Task: estimate the PBEsol+DMFT result for tetragonal MnAl3 [No. 136] ((001) plane strained biaxially by -0.8%).
Answer: largest paramagnetic-state d-shell local moment at long times 0.783 μB, largest instantaneous d-shell magnetic moment 1.989 μB and quasiparticle mass renormalization 1.807

Task: estimate the sX-LDA result for trigonal Sn2GeSe6 [No. 164].
Answer: calculated minimum vertical band gap 0.725 eV

Task: estimate the PBEsol result for W3Ge4 [I4/mmm].
Answer: volume 15 Å3/atom

Task: estimate the HSE06 result for orthorhombic indium tantalate [No. 63] ((001) plane strained biaxially by -1.6%).
Answer: calculated electronic band gap 4.6 eV

Q: What does SCAN0 give for MgHg3Se4 [C2/m]?
A: The calculated minimum vertical band gap is 1.954 eV.

Q: What does r2SCAN give for orthorhombic Sn3HfO8 [No. 21]?
A: The volume is 14 Å3/atom.

Q: What does PET-OMAD-S (machine-learned potential) give for rhombohedral In2Pb5 [No. 166]?
A: The volume is 29 Å3/atom.

Task: estimate the r2SCAN result for orthorhombic ordered Hg0.8Zn0.2Se0.8Te0.2 [No. 44].
Answer: a 4.345 Å, cell parameter along the b axis 4.371 Å, unit cell dimension c 30.93 Å, density 7.412 g/cm³ and avg. NN distance rNN 2.643 Å